Calculated properties

compound & space group & method & remark & TO phonon at Γ [cm⁻¹] \\
\hline
2H-WSe2 & P63/mmc & HSE06+D3 & the highest polar mode's & 325 \\